With GFN1-xTB (tight binding), we obtain for GaAlAs2 (space group Cm) an atomic volume of 23 Å³ per atom. With LDA, we obtain for Sc2GaN3 (space group C2/m) an atomic volume of 10 Å³ per atom.